Simulation summary

rev-vdW-DF2 run on a-SiO2 terminated by OH at an areal density of 4.1 nm⁻², band of the Si-O stretch of O bonded to Ru and Si (one mode per cell) at the reacting site before the step O-H* + O-Ru(C5H5)* → (O)2Ru* + CpH (earlier: RuCp2 binds at O-H and loses Cp as CpH), 1.5 nm² cell (remark: one small patch, and a learned potential made the glass) finished: mean bond length ⟨r⟩ of the stretching bonds = 1.590 Å